Calculated properties

Compound, System, Functional, Remark, C_Q(¹⁷O) [MHz]
InGaZnO₄ quenched into the amorphous state at 270 K ps⁻¹, "O atom (bonded to 3 Ga; 2.75 Å from the defect) at interstitial H (charge +1; as a hydroxyl; nearest metals Zn at 2.6 Å, In at 2.6 Å, In at 2.7 Å, Ga at 3.4 Å and Ga at 3.4 Å)", HSE06 on r2SCAN geometries, such values missed their lab check; a learned potential made the glass, 4.28